{"formula": "low quartz (silica)", "case": "complex formed by arsenic incorporated on the silicon sublattice and a vacant silicon site, charge 0, spin 1/2, about C1 symmetry, nucleus: As with 4 O at 1.60 to 1.73 Å, part of the defect, 3.85 Å from the atom with the most spin", "xc": "r2SCAN on HSE06 geometries", "quadrupole coupling eQVzz/h of ⁷⁵As [MHz]": -117, "net spin on the atom (in its Voronoi cell) [electrons]": 0.000}
{"formula": "Si (silicon)", "case": "complex formed by substitutional arsenic and fluorine in an interstitial position, charge +1, spin 1/2, about Cs symmetry, nucleus: F with 2 Si at 1.73 to 1.84 Å, part of the defect, 1.84 Å from the atom with the most spin", "xc": "r2SCAN on HSE06 geometries", "remark": "this charge is never the stable one; probably depends on the cell's size; rough, as it's sensitive to the k-mesh; in a test radical the isotropic part was over 25% off the all-electron value", "isotropic ¹⁹F hyperfine coupling a [MHz]": 216, "axial ¹⁹F hyperfine coupling b (A∥ = a + 2b) [MHz]": 6.97}